{"compound": "ordered Ga0.875Al0.125S", "space_group": "P3m1, #156", "system": "biaxially strained by +2% in the (0001) plane", "method": "mBJ", "electron band mass [mₑ]": 0.76}